First-principles data

Crystal, Symmetry, Functional, Distance to the next valence band [eV]
Y3Si5ON9, Pbcm, r2SCAN meta-GGA, 0.13
Cs2BeO2, C2/m, r2SCAN meta-GGA, 0.01
C14H19NO3S, P-1, r²SCAN+rVV10, 0.21
C28H28N2O4, P-1, r²SCAN+rVV10, 0.00
Rb2Nd(NO3)5·4H2O, Cc, r2SCAN meta-GGA, 0.00
Nd2Br3, C2/m, r²SCAN+rVV10, 0.29
Cs4Rb3KBr8, R-3m, r²SCAN+rVV10, 0.00
AlAsO4, P21, r2SCAN meta-GGA, 0.11
Li2SrCu2N2, I41/amd, r2SCAN meta-GGA, 0.06
C10H5Cl2NO2, P-1, r²SCAN+rVV10, 0.02
Li2SnBr4, C2/m, r²SCAN+rVV10, 1.24
Dy3Au3Sb4, I-43d, r2SCAN meta-GGA, 0.00
Cs2TlGa3F12, R-3m, r2SCAN meta-GGA, 1.69
Rb2Hg(CN)4, Fd-3m, r²SCAN+rVV10, 0.00
K2BaThS4, P2/m, r²SCAN+rVV10, 0.06
BaSnO3, C2/c, r2SCAN meta-GGA, 0.00
Ba5P2OS, Cmc21, r²SCAN+rVV10, 0.16
SbHCl6, P-1, r²SCAN+rVV10, 0.17
Rb2Ce2CdSe6, C2/m, r²SCAN+rVV10, 0.00
Cs2Ca3(SO4)4, P21/c, r2SCAN meta-GGA, 0.00
La2Ti3O9, P-1, r2SCAN meta-GGA, 0.04
Li2MgZnF6, R3, r2SCAN meta-GGA, 0.00
C18H15Cl6NO5, P1, r²SCAN+rVV10, 0.49
YCuSnS3, P21/m, r2SCAN meta-GGA, 0.07
Na2GaBS4, I-4, r2SCAN meta-GGA, 0.62
Cs3ScTa2O8, P-3m1, r2SCAN meta-GGA, 0.00
Cs4CdZnPb2, C2/m, r2SCAN meta-GGA, 0.33
Ba4BiPO, I4mm, r²SCAN+rVV10, 0.00
NaCuSe2, Pnnm, r2SCAN meta-GGA, 0.03
Ho2(C2O4)(HPO3)2·4H2O, P-1, r2SCAN meta-GGA, 0.04
CaAu2F12, P-4m2, r²SCAN+rVV10, 0.00
CuPdSbSe3, P212121, r2SCAN meta-GGA, 0.00